Computed values

gas-phase reaction HfCp(NMe2)3 + H2O → Hf(NMe2)3(OH) + CpH by PBE0-D3(BJ) (remark: not checked against measurements; the barrier from the reactants' complex may be much higher) → activation enthalpy at 298 K (one step, from separated reactants) 59.2 kJ/mol, activation entropy at 298 K and 1 bar (one step, from separated reactants) -152 J/(mol K)
gas-phase reaction AlEt3 + NH3 → AlEt2(NH2) + C2H6 by PBE0-D3(BJ) (remark: not checked against measurements; the barrier from the reactants' complex may be much higher) → activation enthalpy at 298 K (one step, from separated reactants) -1.4 kJ/mol, activation entropy at 298 K and 1 bar (one step, from separated reactants) -155 J/(mol K)
gas-phase abstraction Ru(dmpd)2 + CH3 → Ru(CH3C(CH2)CHC(CH2)CH2)(dmpd) + CH4, dmpd: 2,4-dimethylpentadienyl by PBE0-D3(BJ)//ωB97X-D3(BJ) (remark: the same calculation in ωB97M-V missed its lab check on activation energies) → activation enthalpy at 298 K (from separated reactants, doublet path) 25.7 kJ/mol
gas-phase reaction Ta(NtBu)Et3 → Ta(NtBu)HEt2 + C2H4 by CCSD(T)//PBE0-D3(BJ) (remark: not checked against measurements; the saddle lies below the separated products) → activation enthalpy at 298 K (one step) 113.8 kJ/mol
gas-phase reaction Al(iPr)Cl2 → AlHCl2 + propene by CCSD(T)//PBE0-D3(BJ) (remark: the same calculation in ωB97M-V missed its lab check) → activation enthalpy at 298 K (one step) 152.2 kJ/mol
gas-phase reaction SnMe4 + H2S → SnMe3(SH) + CH4 by r²SCAN-D4//PBE0-D3(BJ) (remark: not checked against measurements; the barrier from the reactants' complex may be much higher) → activation enthalpy at 298 K (one step, from separated reactants) 123.6 kJ/mol
gas-phase reaction ReF6 + H2O → ReF5(OH) + HF by ωB97M(2)//PBE0-D3(BJ) (remark: not checked against measurements; spin-orbit coupling is treated only roughly; the barrier from the reactants' complex may be much higher) → activation enthalpy at 298 K (one step, from separated reactants) 66.9 kJ/mol
gas-phase reaction Ba(NMe2)2 → BaH(NMe2) + MeN=CH2 by r²SCAN-D4//PBE0-D3(BJ) (remark: not checked against measurements; the saddle lies below the separated products) → activation enthalpy at 298 K (one step) 108.4 kJ/mol